- Li4O6RhSb (space group C2, no. 5): r2SCAN vibrational free energy at 50 K 69 meV per atom, vibrational free energy at 100 K 68 meV per atom, vibrational free energy at 200 K 62 meV per atom, vibrational free energy at 298 K 48 meV per atom, vibrational free energy at 600 K -29 meV per atom, vibrational free energy at 1000 K -186 meV per atom
- As2Rb2Si (space group Ibam, no. 72): r²SCAN+rVV10 vibrational free energy at 50 K 27 meV per atom, vibrational free energy at 100 K 20 meV per atom, vibrational free energy at 200 K -6 meV per atom, vibrational free energy at 298 K -43 meV per atom, vibrational free energy at 600 K -200 meV per atom, vibrational free energy at 1000 K -467 meV per atom
- CrTiAsO6 (space group P-31c): r²SCAN+U vibrational free energy at 50 K 80 meV per atom, vibrational free energy at 100 K 80 meV per atom, vibrational free energy at 200 K 74 meV per atom, vibrational free energy at 298 K 63 meV per atom, vibrational free energy at 600 K -4 meV per atom, vibrational free energy at 1000 K -147 meV per atom
- Ba3BrGaS4 (space group Pnma, no. 62): r²SCAN+rVV10 vibrational free energy at 50 K 27 meV per atom, vibrational free energy at 100 K 22 meV per atom, vibrational free energy at 200 K -2 meV per atom, vibrational free energy at 298 K -37 meV per atom, vibrational free energy at 600 K -186 meV per atom, vibrational free energy at 1000 K -444 meV per atom